Simulation summary

Task: estimate the HSE06 on r2SCAN geometries result for Mo migration by the interstitial mechanism in HfC in Fm-3m (remark: not checked against measurements; a hybrid on so coarse a k-mesh is unreliable in a metal).
Answer: migration energy for three-dimensional diffusion 1.22 eV

Task: estimate the RPBE result for interfacial diffusion of Nb along the Ti-terminated Ir(111)–TiN(111) coincidence boundary (matched at 16:13 surface cells, rotated by 13.9°, TiN strained by 0.8% and 0.8%) (remark: the same calculation in r2SCAN missed its lab check; an idealized interface; metastable, as the host can rebuild around the defect).
Answer: relative stability of the Nb_Ir–V_Ir pair (energy above the most stable Nb state there) 0.90 eV

Q: What does optB88-vdW//rev-vdW-DF2 give for SiH3CH3 adsorbed on the O-precovered (12.1 nm⁻²), Si-terminated (112) surface of tetragonal MoSi2 (1.24 nm² cell) (remark: the same calculation in rev-vdW-DF2 missed its lab check on clean surfaces; the surface itself rearranges; the layer has a lower arrangement that the search missed; may include a further rebuilding of the surface)?
A: The adsorption energy E_ads (negative = bound) is -0.73 eV.

Q: What does r2SCAN+rVV10 give for a neutral Pb atom on Si's site in clean Si(001)-2×1, strained by −1.5% in its plane (2.29 nm² cell)?
A: The average Pb-host bond distance d_avg (surface atomic layer) is 2.76 Å, the mean Pb–host bond distance with Pb in the 2nd atomic layer is 2.71 Å, the mean host–Pb bond length for substitutional Pb in the third atomic layer between the dimer rows is 2.60 Å, the mean host–Pb bond length for substitutional Pb in the third atomic layer under a dimer row is 2.79 Å, the d̄(Pb–host), fourth layer, inter-row site is 2.59 Å and the mean Pb–host bond length at a layer-4 site under a dimer row is 2.57 Å.

Q: What does rev-vdW-DF2//r2SCAN+rVV10 give for the reaction O-V(NMe2)3* → O-V(NMe2)(NMeCH2)* + HNMe2 (hydrogen transfer between ligands; following O-H* + V(NMe2)4 → O-V(NMe2)3* + HNMe2; the grafted V is bonded to one O of the surface) on hydroxylated α-cristobalite SiO2(101) with 4.9 single silanols per nm² (1.63 nm² cell) (remark: not checked against measurements; the reference surface isn't in its lowest form)?
A: The activation energy from the start of the reaction path is 1.61 eV, the Eb,rev referenced to the adsorbed products is 0.83 eV and the energetic span of the reaction path, desorption included (largest rise from any state to a later one) is 1.70 eV.

Q: What does PBEsol on HSE06 geometries give for the tantalum–lanthanum complex (Ta_Hf–La_Zr) in ordered Hf0.5Zr0.5O2 in Pc, no. 7 (polar orthorhombic phase, Hf and Zr in alternate (001) planes, charge -1, spin 1/2, about C1 symmetry, nucleus: Ta with 7 O at 1.93 to 2.30 Å, part of the defect and with the most spin) (remark: transition-metal guests' couplings missed their lab check; much of the isotropic part may be the PAW potential's error; the PAW potential made test molecules' isotropic parts too large; the orbital term is left out, and may be large; the isotropic part lacks core polarization)?
A: The ¹⁸¹Ta isotropic hyperfine constant a is -248 MHz.

Task: estimate the PBEsol ΔSCF on r2SCAN+rVV10 geometries result for a surface Ti atom (bonded to 5 N, and to Cl of the adsorbate; 0.1 Å above the adsorbate-free surface's top heavy atom) beside the adsorbed product of the step BCl3 → BCl2* + Cl* on pristine TiN (100) facet (coverage 0.86 per nm²) (remark: its lab check passed, but had no case like this; its calibration, in a metal, may not carry over; the product may have lower forms).
Answer: BE(Ti 2p3/2) relative to the Fermi edge with single-line experimental calibration 455.19 eV

Q: What does r²SCAN give for Sc,H-codoped polar orthorhombic ZrO2 (Pca2₁) with Sc on 6.25% of cation sites and H on 3.12% of anion sites (stress-free, one quasi-random Zr30Sc2O62H2 cell)?
A: The mean static relative permittivity at constant strain is 25.1, the static dielectric constant along the long a axis at fixed strain is 21.3, the constant-strain static dielectric constant, b-axis component is 26.6 and the εc at fixed strain (static, polar axis) is 27.5.

Q: What does r2SCAN on HSE06 geometries give for the strontium–niobium complex (Sr_Hf–Nb_Hf) in monoclinic hafnium dioxide (charge -2, spin 1/2, about C1 symmetry, nucleus: O with 3 Hf at 2.06 to 2.31 Å and 1 Nb at 2.32 Å, 2.32 Å from the atom with the most spin) (remark: in a test radical the isotropic part was over 25% off the all-electron value)?
A: The isotropic hyperfine parameter a for ¹⁷O is -3.21 MHz and the ¹⁷O anisotropic HFCC A_aniso (A∥ = A_iso + 2A_aniso) is -2.80 MHz.

Q: What does GGA-PBEsol give for Mg,Ta-codoped polar orthorhombic HfO2 (Pca2₁) with 3.12% Mg and 6.25% Ta on the cation sites (stress-free, one quasi-random Hf29Ta2MgO64 cell, uniform polarization reversal with oxygen crossing the cation planes, through Pbcm) (remark: the same calculation in r2SCAN+rVV10 missed its lab check; real films switch at far lower fields)?
A: The forward intrinsic coercive field (maximum-slope estimate from the switching path) is 17.6 MV/cm and the intrinsic coercive field from max. dE/dP along the path, backward switching is 17.8 MV/cm.

Q: What does DD-PBE0 on HSE06 geometries give for C on O's site next to Ga on In's site in bixbyite In2O3 in Ia-3 (charge +3, spin 1/2, on the In site with 6 O at a mean 2.19 Å, about C1 symmetry, nucleus: In with 5 O at 2.08 to 2.19 Å, 4.11 Å from the atom with the most spin) (remark: probably depends on the cell's size; the isotropic part lacks core polarization)?
A: The ¹¹⁵In isotropic hyperfine constant is 599 MHz and the axial hyperfine parameter b for indium-115 (with A∥ = a + 2b) is 9.78 MHz.

Q: What does HSE give for the chlorine–carbon complex (Cl_i–C_Si) in silicon (net spin 1 μB at charge 0 and 0 μB at charge -1, in a metastable form at charge 0) (remark: it has rearranged away from the named sites; such values missed their lab check)?
A: The ΔE_rel at q = 0, initial geometry q = -1 is 0.22 eV, the Huang–Rhys factor on the q = 0 potential energy surface, starting from the q = -1 structure is 16, the effective phonon frequency ħΩ for charge state 0 in the 0/-1 configuration coordinate diagram is 14 meV, the ΔE_rel at q = -1, initial geometry q = 0 is 0.26 eV, the Huang–Rhys factor on the q = -1 potential energy surface, starting from the q = 0 structure is 16 and the effective phonon frequency ħΩ for charge state -1 in the 0/-1 configuration coordinate diagram is 16 meV.

Q: What does HSE give for a near-interfacial As vacancy in the Al2O3/GaAs(001) heterostructure (Ga-terminated substrate) (7.6 Å into the GaAs from interface 1, the upper cation-terminated (001) face of GaAs against Al2O3, at a site bonded to 4 Ga) (remark: one site in one model; a metastable level; this method missed its lab check)?
A: The +3/+2 CTL relative to the GaAs VBM is 0.03 eV, the trap level (+3/+2) below EC of GaAs is 1.22 eV, the trap energy ET − EV for the +3/+2 transition, with respect to the a-Al2O3 valence band is 2.76 eV, the (+3/+2) charge transition level below the CBM of amorphous Al2O3 is 2.68 eV, the +1/0 CTL relative to the GaAs VBM is 0.74 eV and the trap level (+1/0) below EC of GaAs is 0.51 eV.

Task: estimate the HSE result for the zirconium–zinc complex (Zr_Ga–Zn_Ga) in β-gallia (charge +1, spin 1/2, on the Ga site with 4 O at a mean 1.84 Å and the Ga site with 6 O at a mean 2.00 Å, about C1 symmetry, nucleus: Ga with 4 O at 1.83 to 1.87 Å, 3.19 Å from the atom with the most spin) (remark: the isotropic part lacks core polarization).
Answer: ⁶⁹Ga isotropic hyperfine coupling -29.2 MHz and axial hyperfine coupling constant b of ⁶⁹Ga (with A∥ = a + 2b) 0.60 MHz

Task: estimate the RPBE result for F segregated at the Σ5 (210)[001] symmetric tilt grain boundary in bcc W (one solute atom per 0.90 nm²) (remark: the same calculation in r2SCAN missed its lab check).
Answer: E_seg,min (from a bulk W substitutional site, negative if bound) -3.11 eV

Task: estimate the HSE06 on r2SCAN geometries result for an O atom (bonded to 1 Ga and 2 Zn; to 1 In, 1 Ga and 2 Zn without the defect; 2.88 Å from the defect) at an O vacancy with one H 4.3 Å away (charge -1; as H on metal; the missing O was bonded to 2 In and 2 Zn; the metals nearest to the vacant site are In at 1.7 Å, Zn at 1.9 Å, Zn at 2.0 Å, Zn at 2.6 Å and Zn at 3.3 Å) in amorphous InGaZnO_x (In/Ga/Zn molar ratio 1/1/2) (remark: such values missed their lab check; a learned potential made the glass; it may ionize in a larger cell; metals trap two of the electrons, and in HSE06 such forms are almost never as stable as charge +1; includes a lasting rearrangement of the glass).
Answer: C_Q(¹⁷O) -3.87 MHz

Task: estimate the DD-PBE0 on HSE06 geometries result for a germanium substitutional on lanthanum in A-lanthanum(III) oxide (charge 0, spin 1/2, about C3v symmetry, nucleus: La with 7 O at 2.34 to 2.78 Å, 6.65 Å from the atom with the most spin) (remark: this charge is never the stable one).
Answer: Voronoi atomic spin population ρ 0.000 electrons

Q: What does DD-RSH-CAM give for a cadmium substitutional on aluminum in monoclinic Al7BN8 in Cm, no. 8 (an ordered alloy, on the 4b site with 4 N neighbours at a mean 1.90 Å) (remark: this charge state isn't settled)?
A: The Cd–N nearest-neighbour bond length for charge +3 is 2.03 Å, the cadmium displacement from the lattice site in the +3 charge state is 0.35 Å, the Cd–N nearest-neighbour bond length for charge +2 is 2.05 Å, the cadmium displacement from the lattice site in the +2 charge state is 0.39 Å, the Cd–N nearest-neighbour bond length for charge -1 is 2.13 Å and the cadmium displacement from the lattice site in the -1 charge state is 0.06 Å.

Q: What does r²SCAN give for Cl at a vacancy trap on the Ti sublattice of hexagonal titanium diboride in P6/mmm, no. 191 (Cl next to 6 B and 2 Ti) (remark: not checked against measurements)?
A: The binding energy Eb between the vacancy and the Cl interstitial (zero-point vibrations omitted, positive if binding is favourable) is 6.76 eV and the interstitial Cl–vacancy binding energy including zero-point energy (positive = attractive) is 6.80 eV.

Task: estimate the PBEsol on HSE06 geometries result for a molybdenum substitutional on tin in rutile stannic oxide in P4_2/mnm, no. 136 (charge 0, spin 1, about C2h symmetry, nucleus: Mo with 6 O at 2.01 to 2.06 Å, part of the defect and with the most spin) (remark: not a gapped ground state in this method).
Answer: Voronoi atomic spin population ρ 1.295 electrons

Q: What does r2SCAN+rVV10 on r2SCAN geometries give for decohesion at a (100) layer of interstitial boron atoms in cubic molybdenum in Im-3m, no. 229 (2.52 B per nm² or 1 per 4 primitive cells of the plane, neutral cell, cut between atomic planes 1.58 Å apart) (remark: not checked against measurements; r2SCAN probably overstates the clean faces' magnetism)?
A: The change in unrelaxed cleavage energy per B atom with respect to the pristine crystal is -1.74 eV, the ideal cleavage strength (rigid separation, estimated at the opening where the r2SCAN stress peaks) is 41.9 GPa and the relative shift of the maximum traction from the pure-crystal value, estimated at the opening of maximum traction in r2SCAN is -6.0 %.

Task: estimate the HSE result for V_O–N complex near the a-SiO2/a-InGaZnO4 interface, model 2 (1.3 Å into the amorphous InGaZnO4 from interface 2) (remark: one site in one model; a lower structure may be missing; the defect moves or rebonds away from this site; includes a wider rearrangement of the stack; not checked against measurements).
Answer: binding energy of N relative to a free N atom (positive if bound), charge state +2 before and after binding 2.61 eV

Task: estimate the PBE0-D3(BJ) on r2SCAN+rVV10 geometries result for the reaction Hf-O + NH3 → Hf-NH2 + H-O of one molecule with one Hf-O bond in La2Hf2O7 in non-crystalline form (at one 2.02 Å bond picked as typical, with the attacked Hf bonded to 6 O, and the leaving O to 2 Hf and 1 La at angles of 104° and 138° to the bond) (remark: the same calculation in r2SCAN+rVV10 missed its lab check on reaction energies; a learned potential made the glass; other bonds change too; the search is unsure in glasses with a metal; the attacked bond doesn't fully break).
Answer: E(product) − E(empty glass) − E(free molecule) 1.67 eV

Q: What does HSE give for the sulfur–germanium complex (S_N–Ge_Al) in aluminum nitride (charge +1, spin 1/2, about Cs symmetry, nucleus: Ge with 3 N at 1.90 to 1.91 Å and 1 S at 2.34 Å, part of the defect and with the most spin) (remark: this charge is never the stable one)?
A: The nuclear quadrupole coupling constant CQ of ⁷³Ge is 7.35 MHz, the quadrupole asymmetry parameter is 0.89, the Voronoi atomic spin population ρ is 0.345 electrons, the local s-channel spin population (PAW-sphere projection) is 0.085 electrons, the atomic p spin population ρp (PAW sphere) is 0.121 electrons and the atomic d spin population ρd (PAW sphere) is 0.027 electrons.

Q: What does r2SCAN ΔSCF on HSE06 geometries give for a Si atom (bonded to 3 O at 1.61 to 1.63 Å and 1 Si at 2.33 Å; 1.2 Å from the defect's centre; 2.3 Å into the amorphous SiO2 from the interface) at an O vacancy (charge 0; 2.5 Å into the amorphous SiO2 from the interface) in a stack of SiO2 film on the Si(111) substrate (remark: atoms' shifts narrowly missed their lab check; one small model of the interface; the frozen core made Si's shifts 12% too large in test molecules; includes this model's interface dipole)?
A: The BE(Si 2p) − mean BE(Si 2p inside defect-free Si) is 2.77 eV.

Task: estimate the r2SCAN+rVV10 result for initially bare rutile GeO2(110), after replacing 3.7 O per nm² by S (1.07 nm² cell) (remark: a rebuilt layer, which a real surface needn't reach; sensitive to the slab's thickness).
Answer: mean Bader charge before modification of surface Ge bonded to 1 S of the added atoms 2.53 e, post-modification mean Bader charge of surface Ge bound to 1 added S 2.30 e, average backbond length to O before the modification for surface Ge bound to 1 of the added S (intact backbonds only) 1.849 Å and dbb(Ge–O), mean over intact back bonds, after modification, surface Ge bonded to 1 added S 1.878 Å

Task: estimate the harmonic transition-state theory on r2SCAN+rVV10//rev-vdW-DF2 result for the reaction C2H2* → 2 CH* on Al-terminated θ-CuAl2(001) precovered with 5.5 N per nm² (1.46 nm² cell) (remark: the same calculation in rev-vdW-DF2 missed its lab check on clean surfaces' barriers; the surface itself rearranges; the layer rearranges into a higher form than its reference, and a lower one may exist; an adsorbed state may be short-lived; the barrier may be too high, as the path starts above the reactants' lowest state).
Answer: log10 of the forward rate constant in s⁻¹ at 200 °C 2.8, log10 of the forward rate constant in s⁻¹ at 300 °C 4.6 and log10 of the forward rate constant in s⁻¹ at 400 °C 5.8

Task: estimate the RPBE ΔSCF on r2SCAN+rVV10 geometries result for an N atom (in C8H24N4Ta; bonded to 2 C and Ta; N-C 1.44 to 1.46 Å, N-Ta 2.05 Å) of reacted Ta(NMe2)5 (split into C8H24N4Ta (on Ru) and C2H6N (on Ru)) on bare (0001)-oriented ruthenium surface (coverage 0.99 per nm²) (remark: not checked against measurements; other products may be lower).
Answer: core-level N 1s binding-energy shift (relative to N bonded to 2 C and Ta in gaseous Ta(NMe2)5, a mean over 5 such atoms, after adding the adsorbate-free surface's work function) 0.05 eV

Q: What does HSE give for C on N's site next to N on O's site in Si2N2O in Cmc21 (in its lowest form at each charge) (remark: the supercell may bias an open shell's anisotropy; its two charges lie on unlike sites or axes; not checked against measurements)?
A: The thermodynamic transition level ε(0/-1) relative to the valence band maximum at a hydrostatic volumetric strain of -1.5% is 2.342 eV, the thermodynamic transition level ε(0/-1) relative to the valence band maximum at a hydrostatic volumetric strain of +1.5% is 2.096 eV, the defect level E(0/-1) − Ev, (001) biaxial strain of -2% is 2.696 eV, the defect level E(0/-1) − Ev, (001) biaxial strain of +2% is 1.785 eV, the (0/-1) charge transition level above the VBM at -1% strain under uniaxial stress along [100] is 2.408 eV and the (0/-1) charge transition level above the VBM at +1% strain under uniaxial stress along [100] is 2.026 eV.

Q: What does r²SCAN give for a Zn atom (bonded to 4 O; 2.27 Å from the defect) at an O vacancy holding two H (charge +2; as one H on metal and a hydroxyl; the missing O was bonded to 2 In, 1 Ga and 1 Zn; nearest metals In at 2.2 Å, Zn at 2.2 Å, In at 2.3 Å, Ga at 2.3 Å and In at 3.4 Å) in amorphous InGaZnO_x (In/Ga/Zn molar ratio 5/1/3) (remark: such values missed their lab check; a learned potential made the glass)?
A: The C_Q (e²qQ/h) of ⁶⁷Zn is -22.0 MHz and the η (EFG) is 0.57.

Q: What does TASK give for a near-interfacial Al atom occupying one Si site in a stack of SiO2 on the polar planes of 4H-SiC (5.9 Å into the 4H-SiC from interface 1, the Si face, (0001), of 4H-SiC against SiO2, at a site bonded to 4 C) (remark: one site in one model; shallow levels aren't counted)?
A: The trap charge state in equilibrium with EF at Ev of 4H-SiC is 0.00 e and the q(EF = EC), 4H-SiC is -1 e.

Task: estimate the rev-vdW-DF2 result for MoO2Cl2* on Mo3Si(110) (Si-terminated) with 11.8 O per nm² pre-adsorbed (1.35 nm² cell) (remark: this method missed its lab check on clean surfaces; the surface itself rearranges; the layer rearranges into a higher form than its reference, and a lower one may exist; it may split as it lands; the layer has a lower arrangement that the search missed).
Answer: adsorption energy E_ads (negative = bound) -1.24 eV and weakening of adsorption relative to the clean surface (positive if weaker) 1.73 eV